Within r²SCAN ΔSCF on HSE06+D3(BJ) geometries, a W atom (bonded to 5 Se at 2.49 to 2.53 Å and 2 W at 3.08 Å; 2.5 Å from the defect's centre; 3.2 Å into the monolayer WSe2 from the other interface) at a Se vacancy (charge 0; 1.6 Å into the monolayer WSe2 from the interface) in a stack of amorphous HfO2 on monolayer WSe2 (remark: atoms' shifts narrowly missed their lab check; one small model of the interface) is found to have a W 4f core-level shift relative to the same atom in the defect-free structure of 0.02 eV.